Calculated properties

[r2SCAN+SOC] hexagonal Al₂GaGeLa₂ (P-6m2) (remark: doubtful: it includes the strain energy of another functional's geometry): formation energy from the elements = -0.76 eV per atom
[MACE-MPA-0 (machine-learned potential)] tetragonal HfZn₈ (I4/mmm): formation energy from the elements = -0.08 eV per atom
[SG4] tetragonal Pt₅Sn₂ (P4/mmm): formation energy from the elements = -0.39 eV per atom
[HSE06] TaTiCo5Ru (Pmm2) (remark: doubtful: it includes the strain energy of another functional's geometry): formation energy from the elements = 0.28 eV per atom
[r2SCAN] AuCuIn4 (P4/mmm): formation energy from the elements = -0.19 eV per atom
[WC] Na2Pb2S3 (C2/m): formation energy from the elements = -0.75 eV per atom
[LDA] triclinic ordered ZrIBr₀.₅Cl₀.₅ (P1) (remark: doubtful: it includes the strain energy of another functional's geometry): formation energy from the elements = -1.54 eV per atom
[rVV10] orthorhombic NTiZr (Pmmn) (remark: doubtful: it includes the strain energy of another functional's geometry): formation energy from the elements = -1.24 eV per atom
[BEEF-vdW] HfZr7C4N (R3m) (remark: doubtful: it includes the strain energy of another functional's geometry): formation energy from the elements = -0.91 eV per atom
[r2SCAN+D3(BJ)-ATM+SOC] orthorhombic GeRu₅Sc₆ (Immm) (remark: doubtful: it includes the strain energy of another functional's geometry): formation energy from the elements = -0.69 eV per atom
[PBEsol] cubic MoTi₃ (Fm-3m): formation energy from the elements = 0.00 eV per atom
[LDA] orthorhombic BrI₂La (Cmcm) (remark: doubtful: it includes the strain energy of another functional's geometry): formation energy from the elements = -2.05 eV per atom
[MACE-MPA-0 (machine-learned potential)] rhombohedral AlN₂Ti (R-3m): formation energy from the elements = -1.41 eV per atom
[r2SCAN] tetragonal Co₂LaP₂ (P4/nmm): formation energy from the elements = -0.95 eV per atom
[r2SCAN] orthorhombic O₄Sc₂Sr (Cmcm): formation energy from the elements = -3.65 eV per atom
[LDA] monoclinic S₅TeZn₆ (C2) (remark: doubtful: it includes the strain energy of another functional's geometry): formation energy from the elements = -0.81 eV per atom